Simulation summary

Calculations on the barium-sulfur pair (Ba_{Hf}–S_{O}) in m-hafnium oxide with HSE06 yield a M_tot (q = +2) of 0 μ_B, a M_tot (q = 0) of 0 μ_B and a M_tot (q = -2) of 0 μ_B.
Calculations on the sulfur-zinc pair (S_{O}–Zn_{Ga}) in β-gallium oxide [No. 12] with HSE06 (remark: S_O–Zn_Ga(+5) can rearrange into a lower defect; S_O–Zn_Ga(+5) has rearranged away from the named sites; S_O–Zn_Ga(+5) may not be converged; the host may rearrange around S_O–Zn_Ga(+5)) yield a M_tot (q = +5) of 0 μ_B.